Benchmark for MoO3·H2O (P-1)

### Density
| source | value | notes |
|---|---|---|
| r2SCAN | 3.39 g/cm³ | calculated |
| r²SCAN+rVV10 | 3.55 g/cm³ | calculated |
| r²SCAN+D4 | 3.49 g/cm³ | calculated |
| lab | 3.4 g/cm³ | triclinic |

### Formation energy
| source | value | notes |
|---|---|---|
| r2SCAN | -1.613 eV/atom | calculated |
| r²SCAN+rVV10 | -1.635 eV/atom | calculated |
| r²SCAN+D4 | -1.633 eV/atom | calculated |
| lab | -256.9 kcal/mol for H2MoO4, or -1.591 eV/atom | formation enthalpy, white, 298 K |
| lab | -1046 kJ/mol for H2MoO4, or -1.5487 eV/atom | formation enthalpy, white form |
| lab | -250 kcal/mol for H2MoO4, or -1.549 eV/atom | formation enthalpy, white, 298 K |